Calculated properties

* CsMgTlF4 (No. 107): GW (G0W0@PBEsol) calculated minimum direct band gap 6.700 eV
* rocksaline MgMoN2, under uniaxial strain of -0.8% in the [11-20] direction: PBEsol calculated minimum direct band gap 1.618 eV
* YCuNiGe2 (I-4m2): HSE03 calculated band gap E_g 0.00 eV
* In4Ni4Bi3Sb (No. 215): PET-OMat-S (machine-learned potential) aggregate shear-wave velocity V_S 1.772 km/s, elastic Debye temperature θ_D 211.3 K
* Mg2GaSi (Amm2), -2.25% uniaxial strain along [100], other dimensions held: PBEsol lowest zone-center optical phonon frequency (negative if imaginary) 121.5 cm^-1
* MgCu2Zn2O5 (No. 160): LDA density of states within about 0.2 eV of the Fermi energy 0.597 states/eV per atom
* C11b Cr2Al (I4/mmm), +2% uniaxial strain along [100]: HSE06 lowest zone-center optical phonon frequency (negative if imaginary) 241.4 cm^-1
* 18R-ZnS: rev-vdW-DF2 calculated minimum direct band gap 1.889 eV [observed: ZnS (β, F-43m): band gap = 3.6 eV (0 K)]